Calculated properties

The Bi(Hf) defect in HfN [Fm-3m] (rich limits from the elemental reference phases or the onset of spontaneous vacancy formation, neglecting secondary compound phases) was studied in PBEsol on r²SCAN geometries (remark: not checked against measurements), where its solution energy of Bi under Hf-rich conditions, relative to bulk Bi equals 7.36 eV and its solution energy of Bi under N-rich conditions, relative to bulk Bi equals 5.46 eV.
La on Zr's site next to Sc on Hf's site in HfZrO4 [Pc] (polar orthorhombic phase, Hf and Zr in alternate (001) planes, charge -1, spin 1/2, about C1 symmetry, nucleus: Hf with 7 O at 2.03 to 2.26 Å, 3.98 Å from the atom with the most spin) was studied in PBEsol on HSE06 geometries (remark: this charge is never the stable one; the isotropic part lacks core polarization), where its ¹⁷⁷Hf isotropic hyperfine parameter a_iso equals 9.51 MHz and its dipolar ¹⁷⁷Hf hyperfine coupling constant T (A∥ = a_iso + 2T) equals 4.51 MHz.
Ag in place of one Ru atom 2.3 Å below the Ru(10-11) surface was studied in RPBE on rescaled rev-vdW-DF2 geometries (remark: the same calculation in rev-vdW-DF2 missed its lab check on pure metals), where its substitution energy of Ag for Ru relative to bulk Ag and bulk Ru equals 2.23 eV and its energy of the impurity at this site relative to the same kind of site 4.4 Å deep (negative means more stable here) equals 0.40 eV.
Within rev-vdW-DF2, CH3CH(CH3)OH adsorbed on Mo(110) precovered with 4.5 N(CH3)2 per nm² (1.12 nm² cell) (remark: this method missed its lab check on clean surfaces) is found to have an adsorption energy ΔE_ads (exothermic negative) of -0.33 eV.
Within ωB97M-V/SMD//B3LYP-D4, Si–Si bond cleavage in the SiGe cluster model SiF3-Si(SiH3)(GeH3)2 by F⁻ in aqueous solution (3 additional explicit water molecules, 1 M etchant, associative pathway, not the lowest path found) (remark: this method missed its lab check; rough, as a constrained structure stands in for a saddle) is found to have a maximum Gibbs energy rise from the reactants or any minimum to a later transition state at 25 °C of 48.0 kJ/mol.
A neutral B atom on Ga's site in clean GaAs(001)-β2(2×4) (2.55 nm² cell) was studied in r²SCAN+rVV10, where its mean length of the B atom's bonds to the host (in the second atomic layer (a fourfold site)) equals 2.16 Å, its mean length of the B atom's bonds to the host (in the second atomic layer (a threefold site)) equals 2.04 Å, its mean B-host bond length, fourth atomic layer equals 2.14 angstrom and its mean distance from boron in the sixth atomic layer to its bonded host neighbours equals 2.15 angstrom.
Within rev-vdW-DF2, the reaction Zn(C2H5)2(g) + 1/2 [RhCl(CO)2]2(g) → Rh(s) + Zn(C2H5)Cl(g) + 1/2 C2H4(g) + 1/2 C2H6(g) + 2 CO(g) (remark: this method missed its lab check, putting depositions too far uphill) is found to have an electronic contribution to the reaction energy of 0.71 eV.
The Ga(In)-Zn(In) complex in bixbyite In2O3 (charge 0, spin 1/2, on the In site with 6 O at a mean 2.18 Å and the In site with 6 O at a mean 2.19 Å, about C1 symmetry, nucleus: In with 6 O at 2.13 to 2.27 Å, 4.83 Å from the atom with the most spin) was studied in DD-PBE0 on HSE06 geometries (remark: a lower, rearranged state exists; the isotropic part lacks core polarization), where its isotropic hyperfine coupling constant a_iso for ¹¹⁵In equals -27.7 MHz and its axial hyperfine parameter b for indium-115 (with A∥ = a + 2b) equals 1.22 MHz.
Within HSE06-D3(BJ)//r²SCAN+rVV10, the ligand transfer F* + Zn(acac)2 → acac* + ZnF(acac), which hands acac to a top Zn atom (originally bonded to 4 F and 1 O) on fluorinated wurtzite ZnO (10-10) surface with an F coverage of 11.9 nm⁻² (periodic surface cell, 1.34 nm² in area) (remark: not checked against measurements; the surface is metastable, as it has a lower form) is found to have a lowest bound-state energy found, referenced to the separated reactants of -1.88 eV and an E(separated products) − E(most strongly bound state found) of 2.02 eV.
Within DFT-r2SCAN, a Ga atom (bonded to 4 O at 1.80 to 1.85 Å) (the lower in coupling of 2 such) in amorphous Ga2O3 (defect-free, quenched sample 6) (remark: such values missed their lab check; a learned potential made the glass) is found to have a C_Q (e²qQ/h) of ⁷¹Ga of -12.2 MHz and an electric field gradient asymmetry parameter of 0.59.
WBr5 + PH3 → W(PH2)Br4 + HBr (gas-phase protonolysis) was studied in ωB97M-V//ωB97X-D3(BJ), where its Eckart tunneling coefficient of the highest-lying transition state at 100 °C equals 1.2, its Eckart tunneling coefficient of the highest-lying transition state at 200 °C equals 1.1, its Eckart tunneling coefficient of the highest-lying transition state at 300 °C equals 1.1 and its Eckart tunneling coefficient of the highest-lying transition state at 400 °C equals 1.
The recoil ejection of SiH from the surface of 4H-SiC(0001), with one H on each top Si atom (kick along the outward normal to the group SiH as a whole, which has 3 Si-C bonds to the surface and whose Si lies 1.49 Å below the highest atom, 0.98 nm² cell at 0 K, one trajectory after a recoil of 13.21 eV) was studied in r²SCAN molecular dynamics, where its ΔE_pot at 100.53 fs equals 10.92 eV, its ΔE_pot at 124.87 fs equals 11.38 eV and its ΔE_pot at 150.03 fs equals 11.16 eV.
an O vacancy with added 2 H near the interface of HfO2/SiO2 on Si(001) (a-SiO2, 0.1 Å from interface 1 = upper Si(001) surface in contact with SiO2) was studied in TASK (remark: one site in one model; one charge is only metastable; the passivant doesn't stay bonded at the defect; the same calculation in HSE06 missed its lab check), where its trap energy E_T − E_V for the +2/0 transition, referenced to the Si valence band equals -1.47 eV and its trap energy E_T − E_V for the +1/0 transition, referenced to the Si valence band equals -3.12 eV.
An N atom (in C4H13N2Si; bonded to 2 C and Si) of the adsorbed product of the step SiH(NMe2)3 → SiH(NMe2)2* + NMe2* on unpassivated germanium (100) in the p(2×2) tilted-dimer structure (coverage = 0.78/nm2) was studied in HSE06 ΔSCF on r²SCAN+rVV10 geometries (remark: not checked against measurements; the product may have lower forms), where its N 1s core-level shift relative to N bonded to 2 C and Si in gas-phase SiH(NMe2)3 equals 0.17 eV.
Within LAK ΔSCF on r²SCAN geometries, a Ga atom (neighbours O at 1.86, 1.89 and 1.92 Å; H at 1.56 Å; nearest metal In at 3.12 Å; 1.56 Å from the defect) at an O vacancy holding one H (charge +1; as H on metal; the missing O was bonded to 1 In and 2 Ga; nearest metals Ga at 1.8 Å, In at 2.3 Å, Ga at 3.0 Å, Ga at 3.6 Å and Ga at 3.7 Å) in amorphous indium gallium oxide with an atomic In:Ga ratio of 1:5 (remark: not checked against measurements; a learned potential made the glass; includes a lasting rearrangement of the glass; without the cell's charged background, about 0.2 eV higher per unit of positive charge) is found to have a Ga 2p chemical shift in binding energy, referenced to the average of all Ga sites in the defect-free film of 0.03 eV.
Within DFT-HSE06, the Cd(In)-S(P) complex in InP (energetically preferred configuration in each charge state) is found to have a formation energy change ΔE_form of the defect in charge state 0 for a -1.5% hydrostatic change in cell volume of 4 meV, a formation energy change ΔE_form of the defect in charge state 0 for a +1.5% hydrostatic change in cell volume of -6 meV, a change in defect formation energy at -2% biaxial strain in the (001) plane, most favorable orientation, charge state 0 of -3 meV, a change in defect formation energy at +2% biaxial strain in the (001) plane, most favorable orientation, charge state 0 of -15 meV, a formation enthalpy change of the defect in charge state 0 with uniaxial loading along [110] to -1% strain, preferred orientation of 0 meV and a formation enthalpy change of the defect in charge state 0 with uniaxial loading along [110] to +1% strain, preferred orientation of -3 meV.
A Zn atom (bonded to 5 O; to 4 O without the defect; 3.67 Å from the defect) at an O vacancy holding one H (charge -1; as H on metal; the missing O was bonded to 4 Zn; nearest metals Zn at 1.7 Å, Zn at 1.8 Å, Zn at 2.3 Å, Zn at 3.2 Å and Zn at 3.4 Å) in amorphous indium zinc oxide with an atomic In:Zn ratio of 1:2 was studied in LAK on r²SCAN geometries (remark: such values missed their lab check; a learned potential made the glass; it may ionize in a larger cell; metals trap two of the electrons, and in HSE06 such forms are almost never as stable as charge +1; includes a lasting rearrangement of the glass), where its QCC C_Q for Zn-67 equals -20.9 MHz.
Within rev-vdW-DF2, the band of the Si-O stretch of OH bonded to Hf and Si (one mode per cell) at the reacting site after the step O-HfCl3* + glycol → O-HfCl2(OCH2CH2OH)* + HCl (earlier: HfCl4 binds at O-H and loses Cl as HCl) on hydroxylated (101) face of α-cristobalite SiO2 with 4.9 OH nm⁻² present as single silanols (computational cell 1.6 nm² in area) (remark: such values missed their lab check in r2SCAN+rVV10; the product may have lower forms) is found to have an ω_harm of 795 cm-1.
Within r²SCAN on r²SCAN+rVV10 geometries, reacted SiMe3Cl (split into C3H9Si (on N) and Cl (on Si)) on bare (10-10)-oriented β-Si3N4 surface (coverage = 0.76/nm2) (remark: other products may be lower) is found to have an adsorption-induced vacuum level shift ΔE_vac (relative to the surface without adsorbate) of -0.32 eV.
Within DFT-r2SCAN, an O atom (bonded to 3 In and 1 Ga; 3.75 Å from the defect) at an O vacancy holding one H (charge -1; as H on metal; the missing O was bonded to 3 In and 1 Ga; nearest metals In at 1.9 Å, Ga at 2.1 Å, In at 2.1 Å, In at 2.6 Å and In at 3.3 Å) in amorphous indium gallium oxide with an atomic In:Ga ratio of 2:1 (remark: not checked against measurements; a learned potential made the glass; the structure isn't a minimum in HSE06; it may ionize in a larger cell; metals trap two of the electrons, and in HSE06 such forms are almost never as stable as charge +1; without the cell's charged background, about 0.2 eV higher per unit of positive charge; with the core hole its sign may differ) is found to have an O 1s binding energy shift without final-state effects, relative to the O average in the defect-free film of 0.15 eV and a change in the atom's initial-state O 1s binding energy on introducing the defect of -0.18 eV.
Within DFT-HSE06, an Al vacancy near the pseudomorphic Al0.25Ga0.75N/GaN(0001) interface (1.0 Å into Al0.25Ga0.75N from interface 2, the N-polarity (000-1) surface of GaN adjoining Al0.25Ga0.75N, 4 N first neighbours) (remark: one site in one model) is found to have a total spin magnetic moment (q = -1) of 2 μB, a d_min(N–N) across the vacancy, q = -1 of 3.40 angstrom and a maximum Hirshfeld spin moment on a single atom (N), charge state -1 of 0.74 μB.
An O atom (bonded to 2 In and 2 Zn; 3.74 Å from the defect) at an O vacancy with one H 3.3 Å away (charge -1; as H on metal; the missing O was bonded to 2 In and 2 Zn; the metals nearest to the vacant site are In at 1.6 Å, Zn at 1.8 Å, Zn at 2.0 Å, Zn at 2.3 Å and Zn at 3.6 Å) in amorphous InGaZnO_x (In/Ga/Zn molar ratio 5/1/6) was studied in DFT-r2SCAN (remark: such values missed their lab check; a learned potential made the glass; it may ionize in a larger cell; metals trap two of the electrons, and in HSE06 such forms are almost never as stable as charge +1), where its nuclear quadrupole coupling constant C_Q of ¹⁷O equals 3.02 MHz and its electric field gradient asymmetry parameter equals 0.16.
Within ωB97M-V//ωB97X-D3(BJ) (ωB97X-V for some structures), the gas-phase abstraction Ni(tmeda)Cl2 + NH2 → Ni(CH3N(CH2)CH2CH2N(CH3)CH3)Cl2 + NH3 (tmeda: tetramethylethylenediamine) (remark: spin-contaminated) is found to have an Eckart tunneling coefficient of the highest-lying transition state at 100 °C of 2.8, an Eckart tunneling coefficient of the highest-lying transition state at 200 °C of 1.8, an Eckart tunneling coefficient of the highest-lying transition state at 300 °C of 1.5 and an Eckart tunneling coefficient of the highest-lying transition state at 400 °C of 1.3.
Within DFT-HSE06, the Al(La)-Ge(La) complex in A-type La2O3 (charge 0, spin 1/2, about C1 symmetry, nucleus: La with 7 O at 2.38 to 2.80 Å, 5.42 Å from the atom with the most spin) (remark: this charge is never the stable one; the isotropic part lacks core polarization) is found to have a ¹³⁹La Fermi contact hyperfine coupling of 17.2 MHz and an anisotropic ¹³⁹La hyperfine coupling constant b (A∥ = a + 2b) of 2.39 MHz.